According to r2SCAN+D4, pyrite-type zinc peroxide ((110)-plane biaxial strain: -0.5%) has a min. optical phonon freq. at Γ (imag. as negative) of 131.5 cm⁻¹, a mean high-frequency relative permittivity of 3.790 and an isotropically averaged refractive index n(λ → ∞) of 1.947. According to PBEsol, Rb2BeO2 (rubidium beryllium oxide) (space group I4/mmm, #139) (remark: without LO-TO splitting) has a highest phonon wavenumber at q = 0 (without LO–TO splitting) of 1413 cm⁻¹. According to HSE06+D3(BJ), Re4S3Se5 (space group P3m1, #156) has a V/N of 17.4 A^3/atom. At the HSE06 level, Pb3CdS4 (space group Pmmm) (remark: doubtful) shows an electron effective mass m* of 0.29 m₀.